[r2SCAN+rVV10] AlAs2In (space group R3m), at 300 K: lattice thermal conductivity along the a axis = 27 W/m·K, κL along b = 27 W/m·K, lattice thermal conductivity along [001] = 20 W/m·K
[r2SCAN+rVV10] KPrS2 (space group R-3m), at 600 K: lattice thermal conductivity along the a axis = 2.5 W/m·K, κL along b = 2.5 W/m·K, lattice thermal conductivity along [001] = 1.2 W/m·K
[r²SCAN] AlCr2 (space group I4/mmm), at 300 K (remark: metallic, and in good metals electrons carry most of the heat; the lattice part leaves out scattering by electrons, so may be too high): lattice component of thermal conductivity (κl) = 56 W/m·K, lattice contribution to thermal conductivity in the isotopically pure limit = 65 W/m·K, lattice thermal conductivity κL for 100 nm grains = 33 W/m·K, lattice heat diffusivity = 20 mm²/s, CV per unit volume = 2.72 MJ/(m³ K), mode-heat-capacity-weighted average anharmonic linewidth as a percentage of frequency = 0.18
[r²SCAN] tetragonal AsFeLaO, at 600 K: lattice component of thermal conductivity (κl) = 5.2 W/m·K, lattice contribution to thermal conductivity in the isotopically pure limit = 5.2 W/m·K, lattice thermal conductivity κL for 100 nm grains = 3.8 W/m·K, lattice heat diffusivity = 2.4 mm²/s, CV per unit volume = 2.20 MJ/(m³ K), mode-heat-capacity-weighted average anharmonic linewidth as a percentage of frequency = 2.8
[r²SCAN] C4MgO12Zn3 (space group R-3), at 300 K: lattice component of thermal conductivity (κl) = 4.8 W/m·K, lattice contribution to thermal conductivity in the isotopically pure limit = 4.9 W/m·K, lattice thermal conductivity κL for 100 nm grains = 3.7 W/m·K, lattice heat diffusivity = 1.8 mm²/s, CV per unit volume = 2.74 MJ/(m³ K), mode-heat-capacity-weighted average anharmonic linewidth as a percentage of frequency = 2.0
[r²SCAN] CaF7Nb (space group P2_1/m), at 300 K: lattice thermal conductivity along the a axis = 1.2 W/m·K, κL along b = 1.1 W/m·K, lattice thermal conductivity along [001] = 1.2 W/m·K
[r²SCAN] ullmannite-type BiIrS, at 300 K: lattice component of thermal conductivity (κl) = 16 W/m·K, lattice contribution to thermal conductivity in the isotopically pure limit = 16 W/m·K, lattice thermal conductivity κL for 100 nm grains = 7.1 W/m·K, lattice heat diffusivity = 8.3 mm²/s, CV per unit volume = 1.94 MJ/(m³ K), mode-heat-capacity-weighted average anharmonic linewidth as a percentage of frequency = 0.31
[r2SCAN+rVV10] WMo3Te2Se2S4 (space group P3m1), at 300 K (remark: metallic, and in good metals electrons carry most of the heat; the lattice part leaves out scattering by electrons, so may be too high): lattice thermal conductivity along the a axis = 60 W/m·K, κL along b = 60 W/m·K, lattice thermal conductivity along [001] = 0.90 W/m·K
[r²SCAN] Tl2Ag2US4 (space group C2/m), at 300 K: lattice thermal conductivity along the a axis = 0.34 W/m·K, κL along b = 0.58 W/m·K, lattice thermal conductivity along [001] = 0.41 W/m·K
[r²SCAN] BaO10Sc2Si3 (space group P2_1/m), at 600 K: lattice thermal conductivity along the a axis = 2.5 W/m·K, κL along b = 2.3 W/m·K, lattice thermal conductivity along [001] = 2.7 W/m·K
[r2SCAN+rVV10] InSiS3 (space group C2/m), at 300 K: lattice thermal conductivity along the a axis = 1.4 W/m·K, κL along b = 6.1 W/m·K, lattice thermal conductivity along [001] = 0.92 W/m·K
[r²SCAN] BaF4GeO (space group Pbcm), at 600 K: lattice component of thermal conductivity (κl) = 1.4 W/m·K, lattice contribution to thermal conductivity in the isotopically pure limit = 1.4 W/m·K, lattice thermal conductivity κL for 100 nm grains = 1.3 W/m·K, lattice heat diffusivity = 0.49 mm²/s, CV per unit volume = 2.89 MJ/(m³ K), mode-heat-capacity-weighted average anharmonic linewidth as a percentage of frequency = 5.8
[r2SCAN+rVV10] O12Se2TlV3 (space group P6_3), at 300 K: lattice thermal conductivity along the a axis = 1.4 W/m·K, κL along b = 1.4 W/m·K, lattice thermal conductivity along [001] = 0.56 W/m·K
[r²SCAN] Ba2CuIrO6 (space group I4/m), at 300 K: lattice thermal conductivity along the a axis = 3.9 W/m·K, κL along b = 3.9 W/m·K, lattice thermal conductivity along [001] = 2.4 W/m·K
[r2SCAN+rVV10] CsDyS2 (space group P63/mmc), at 600 K: lattice component of thermal conductivity (κl) = 1.9 W/m·K, lattice contribution to thermal conductivity in the isotopically pure limit = 1.9 W/m·K, lattice thermal conductivity κL for 100 nm grains = 1.5 W/m·K, lattice heat diffusivity = 1.3 mm²/s, CV per unit volume = 1.44 MJ/(m³ K), mode-heat-capacity-weighted average anharmonic linewidth as a percentage of frequency = 3.8
[r²SCAN] GaO6Sr2Ta (space group C2/m), at 300 K: lattice thermal conductivity along the a axis = 4.5 W/m·K, κL along b = 4.6 W/m·K, lattice thermal conductivity along [001] = 5.0 W/m·K
[r2SCAN+rVV10] In7S10 (space group R32), at 300 K: lattice thermal conductivity along the a axis = 0.97 W/m·K, κL along b = 0.97 W/m·K, lattice thermal conductivity along [001] = 1.6 W/m·K
[r²SCAN] BeMgO2 (space group Pna2_1), at 300 K: lattice component of thermal conductivity (κl) = 24 W/m·K, lattice contribution to thermal conductivity in the isotopically pure limit = 24 W/m·K, lattice thermal conductivity κL for 100 nm grains = 14 W/m·K, lattice heat diffusivity = 8.2 mm²/s, CV per unit volume = 2.88 MJ/(m³ K), mode-heat-capacity-weighted average anharmonic linewidth as a percentage of frequency = 0.81
[r²SCAN] SrTa2O6 (space group C2/m), at 600 K: lattice component of thermal conductivity (κl) = 3.7 W/m·K, lattice contribution to thermal conductivity in the isotopically pure limit = 3.7 W/m·K, lattice thermal conductivity κL for 100 nm grains = 2.8 W/m·K, lattice heat diffusivity = 1.4 mm²/s, CV per unit volume = 2.59 MJ/(m³ K), mode-heat-capacity-weighted average anharmonic linewidth as a percentage of frequency = 3.9
[r2SCAN+U] Ba7Cr(BO3)6 (space group P-1), at 600 K: lattice thermal conductivity along the a axis = 0.79 W/m·K, κL along b = 0.80 W/m·K, lattice thermal conductivity along [001] = 0.83 W/m·K
[r²SCAN] AlCuGeS4 (space group I-4), at 300 K: lattice thermal conductivity along the a axis = 8.4 W/m·K, κL along b = 8.4 W/m·K, lattice thermal conductivity along [001] = 11 W/m·K
[r2SCAN+rVV10] Ba2Br2FH (space group P-4m2), at 600 K: lattice component of thermal conductivity (κl) = 1.5 W/m·K, lattice contribution to thermal conductivity in the isotopically pure limit = 1.5 W/m·K, lattice thermal conductivity κL for 100 nm grains = 1.3 W/m·K, lattice heat diffusivity = 0.93 mm²/s, CV per unit volume = 1.58 MJ/(m³ K), mode-heat-capacity-weighted average anharmonic linewidth as a percentage of frequency = 5.5
[r²SCAN] O3SY3 (space group R-3), at 600 K: lattice thermal conductivity along the a axis = 6.5 W/m·K, κL along b = 6.5 W/m·K, lattice thermal conductivity along [001] = 4.2 W/m·K
[r2SCAN+U] CoMnSc2O6 (space group P21/c), at 600 K: lattice thermal conductivity along the a axis = 2.7 W/m·K, κL along b = 2.8 W/m·K, lattice thermal conductivity along [001] = 2.4 W/m·K
[r²SCAN] Be2GeO7Pr2 (space group P-42_1m), at 300 K: lattice component of thermal conductivity (κl) = 8.0 W/m·K, lattice contribution to thermal conductivity in the isotopically pure limit = 8.0 W/m·K, lattice thermal conductivity κL for 100 nm grains = 4.1 W/m·K, lattice heat diffusivity = 3.3 mm²/s, CV per unit volume = 2.43 MJ/(m³ K), mode-heat-capacity-weighted average anharmonic linewidth as a percentage of frequency = 1.8
[r2SCAN+rVV10] demicheleite-(Br) (BiSBr) (space group Pnma), at 300 K: lattice thermal conductivity along the a axis = 0.57 W/m·K, κL along b = 2.3 W/m·K, lattice thermal conductivity along [001] = 0.66 W/m·K
[r²SCAN] Ca2O8Zr3 (space group C2/m), at 600 K: lattice thermal conductivity along the a axis = 2.5 W/m·K, κL along b = 3.5 W/m·K, lattice thermal conductivity along [001] = 3.8 W/m·K
[r2SCAN+rVV10] GeRb2S3 (space group C2/m), at 300 K: lattice component of thermal conductivity (κl) = 0.70 W/m·K, lattice contribution to thermal conductivity in the isotopically pure limit = 0.71 W/m·K, lattice thermal conductivity κL for 100 nm grains = 0.63 W/m·K, lattice heat diffusivity = 0.55 mm²/s, CV per unit volume = 1.28 MJ/(m³ K), mode-heat-capacity-weighted average anharmonic linewidth as a percentage of frequency = 6.0
[r²SCAN] HfS2 (space group Fd-3m), at 600 K: lattice component of thermal conductivity (κl) = 2.4 W/m·K, lattice contribution to thermal conductivity in the isotopically pure limit = 2.4 W/m·K, lattice thermal conductivity κL for 100 nm grains = 1.6 W/m·K, lattice heat diffusivity = 1.4 mm²/s, CV per unit volume = 1.74 MJ/(m³ K), mode-heat-capacity-weighted average anharmonic linewidth as a percentage of frequency = 5.9
[r²SCAN] Al5N3O3 (space group Pmm2), at 600 K: lattice component of thermal conductivity (κl) = 33 W/m·K, lattice contribution to thermal conductivity in the isotopically pure limit = 33 W/m·K, lattice thermal conductivity κL for 100 nm grains = 21 W/m·K, lattice heat diffusivity = 10 mm²/s, CV per unit volume = 3.19 MJ/(m³ K), mode-heat-capacity-weighted average anharmonic linewidth as a percentage of frequency = 0.79
[r²SCAN] O6RhRuSr (space group P312), at 600 K: lattice thermal conductivity along the a axis = 3.5 W/m·K, κL along b = 3.5 W/m·K, lattice thermal conductivity along [001] = 1.5 W/m·K
[r²SCAN] Gd3O3Sb (space group C2/m), at 600 K: lattice component of thermal conductivity (κl) = 1.4 W/m·K, lattice contribution to thermal conductivity in the isotopically pure limit = 1.4 W/m·K, lattice thermal conductivity κL for 100 nm grains = 1.2 W/m·K, lattice heat diffusivity = 0.66 mm²/s, CV per unit volume = 2.08 MJ/(m³ K), mode-heat-capacity-weighted average anharmonic linewidth as a percentage of frequency = 7.2